First-principles data

crystal, symmetry, case, method, result
BaSrCa2P2O, I4mm, +1% uniaxial strain along [001], MACE-MPA-0 (machine-learned potential), lowest optical phonon at the zone centre (negative if imaginary) 74.97 cm⁻¹
Ge2Si, Imm2, -, r2SCAN, volume 22 Å³/atom
Ag3Hg2In3Te8, P-4, -, r2SCAN, lattice constant a 6.531 Å; lattice constant c 12.91 Å; density 6.300 g/cm³; mean distance to the nearest neighbour 2.805 Å
CuHfPd2, I4/mmm, -, PBEsol, "resistivity times mean free path, ρλ (mean over directions) 13.67 10⁻¹⁶ Ω m²; resistivity times mean free path, ρλ (in the basal plane) 14.95 10⁻¹⁶ Ω m²; resistivity times mean free path, ρλ (along c) 11.66 10⁻¹⁶ Ω m²; Poisson's ratio (Hill average) 0.328; longitudinal speed of sound in a polycrystal 4.750 km/s; transverse speed of sound in a polycrystal 2.402 km/s"